First-principles data

HSEsol predicts that Bi3Sb in Pm, No. 6 has a calculated bandgap of 0.00 eV.
rev-vdW-DF2 gives CdCu2PbSe4 in P4mm, No. 99 a density ρ of 6.578 g/cm³, a ⟨d_NN⟩ of 2.580 angstrom, a unit-cell edge length a of 4.941 angstrom, a lattice constant c of 7.886 angstrom and an average first-shell bond length around the Se site of 2.579 angstrom.